First-principles data

Within RPBE//rev-vdW-DF2, surface decomposition of Al(CH3)Cl* to Al(CH3)* + Cl* on the Al termination of RuAl(100) is found to have an Ea from the adsorbed reactant of 0.52 eV. Si-doped rocksalt GaN with Si on 18.8% of cation sites and charge-compensating cation vacancies on 6.25% (fully relaxed, single Ga36Si9N48 SQS) was studied in HSE06 on r²SCAN+rVV10 geometries (remark: the same calculation in r2SCAN+rVV10 missed its lab check), where its energy difference from the wurtzite phase, E − E_wurtzite equals 780.7 meV per formula unit.